Simulation summary

[DFT (PBEsol)] CoI2O6 in P21, P replacing O (P(O)) (site 1 of 6), 1/24 substitution: total magnetization of the cell = 11 Bohr magnetons, largest on-site spin moment = 2.489 Bohr magnetons
[HSE03] α-gallium oxide in R-3c, Zn replacing Ga (Zn(Ga)), 1/16 substitution: calculated widest DOS gap near the Fermi level E_F = 3.747 eV, calculated highest occupied to lowest unoccupied eigenvalue gap = 0.000 eV, total magnetization of the cell = 1 Bohr magnetons, largest on-site spin moment = 0.109 Bohr magnetons [measured: undoped Ga2O3 (α, corundum, R-3c): band gap 5.1 eV]
[WC] Nb3MoCN2 in Immm, (100) face, 8.7 Å thick (remark: doubtful: it includes the strain energy of another functional's geometry): surface energy σ = 1.96 J/m²
[SevenNet-0 (machine-learned potential)] ZrFe6P4 in P-6m2, neutral Fe vacancy (4-fold site), 33-atom cell, from the pure elements: formation energy E_f = 0.54 eV
[r2SCAN meta-GGA] MgLaYAl in F-43m, (110) surface, 10.6 Å film: surface energy σ = 1.02 J/m²
[DFT-LDA] TaCo2 in Fd-3m, vanadium replacing Ta, 1/8 substitution: average DOS within approximately ±0.4 eV of the Fermi level = 1.470 states/eV per atom, degree of spin polarisation around E_F = -4.25 %, total magnetization of the cell = 2.813 Bohr magnetons, largest on-site spin moment = 0.182 Bohr magnetons
[DFT (PBEsol)] MnFeGa in I4mm (remark: doubtful): unit-cell parameter a = 2.596 angstrom, c-axis lattice parameter = 10.04 angstrom
[r2SCAN meta-GGA] CuAu3In8 in P422: B_0 = 75 GPa
[HSE06 hybrid DFT] HgZn5Se3Te3 in P3m1: calculated widest DOS gap near the Fermi level E_F = 1.134 eV, calculated highest occupied to lowest unoccupied eigenvalue gap = 1.134 eV
[HSE06 hybrid DFT] La6BiO12 in R-3: average DOS within approximately ±0.4 eV of the Fermi level = 0.706 states/eV per atom
[r²SCAN+rVV10] ordered LaFeSi0.75Ge1.25 in Cm: average DOS within approximately ±0.4 eV of the Fermi level = 0.524 states/eV per atom
[r²SCAN+D3(BJ)] Cd6S5Se in C222, P replacing S (P(S)) (site 2 of 3), 1/10 substitution (remark: doubtful): total magnetization of the cell = 0.407 Bohr magnetons, largest on-site spin moment = 0.159 Bohr magnetons
[r2SCAN meta-GGA] ordered CdSnAs1.5Sb0.5 in P1: volume = 30.0 Å³/atom
[r2SCAN meta-GGA] LaIrSn3 in I4mm, (100) face, 11.9 Å thick: average DOS within approximately ±0.2 eV of the Fermi level = 0.364 states/eV per atom
[PET-OMat-S (machine-learned potential)] Si7C3Ge4 in P1, Sn replacing Si (Sn(Si)) (site 6 of 7), 1/14 substitution: ΔE_sub = 0.56 eV
[HSE03] CrPd8 in I4/mmm (remark: not the ground state): average DOS within approximately ±0.2 eV of the Fermi level = 0.789 states/eV per atom, degree of spin polarisation around E_F = 67.17 %, largest on-site spin moment = 3.619 Bohr magnetons
[DFT (PBEsol)] MgZrRh in P4/nmm, (100) face, 9.7 Å thick: surface energy σ = 1.92 J/m²
[DFT-LDA] NiAl2 in C2/m, (100) face, 6.4 Å thick (remark: doubtful): average DOS within approximately ±0.2 eV of the Fermi level = 0.475 states/eV per atom
[DFT-LDA] Rb2ReBr6 in Fm-3m (remark: not the ground state): volume = 29.0 Å³/atom
[DFT (PBEsol)] In2Ga2BAs5 in I-4m2, (100) face, 5.9 Å thick: calculated band-gap energy = 0.00 eV
[DFT (PBEsol)] LiH2AsOF6 in Imma, neutral F vacancy (site 1 of 2), 44-atom cell: total magnetization of the cell = 1 Bohr magnetons
[DFT (PBEsol)] BiSF in P63mc, (11-20) face, 4.0 Å thick: surface energy σ = 0.35 J/m²
[optPBE-vdW] Sn2GeSi in Ama2, neutral Ge interstitial, 32-atom cell, from the pure elements (remark: doubtful: it includes the strain energy of another functional's geometry): formation energy E_f = 1.72 eV
[mBEEF] L10 CoPt, Lu replacing Pt (Lu(Pt)), 1/16 substitution (remark: doubtful: it includes the strain energy of another functional's geometry): ΔE_sub = -1.07 eV
[DFT-LDA] Na2CdSnCl6 in R3, neutral Sn-on-Na antisite (site 2 of 2), 30-atom cell, from the pure elements (remark: doubtful: it includes the strain energy of another functional's geometry): formation energy E_f = 3.57 eV
[r2SCAN meta-GGA] YCu2Ga2 in I4/mmm: average DOS within approximately ±0.4 eV of the Fermi level = 0.449 states/eV per atom
[HISS] RbHgTlCl6 in P312, (11-20) face, 3.4 Å thick: ionization energy = 8.67 eV
[r²SCAN+rVV10] HfFeCo4 in F-43m, neutral H at an interstitial site (H(i)), vs. pure elements, 24 atoms/cell: formation energy E_f = 0.32 eV
[HSE12s] stannite-type Cu2CdGeTe4, Mg replacing Cd (Mg(Cd)), 1/4 substitution: calculated highest occupied to lowest unoccupied eigenvalue gap = 0.745 eV
[DFT (PBEsol)] Ba2TiRuO6 in P4/mmm, neutral Ti-on-Ba antisite, 30-atom cell, from the pure elements (remark: doubtful): formation energy E_f = 2.20 eV
[HSE06 hybrid DFT] Ta3WMn2 in P4/mmm, (110) face, 8.7 Å thick: average DOS within approximately ±0.2 eV of the Fermi level = 0.504 states/eV per atom
[DFT (PBEsol)] SrHf2N3 in C2/m, F replacing N (F(N)) (4-fold site), 1/15 substitution: ΔE_sub = -0.32 eV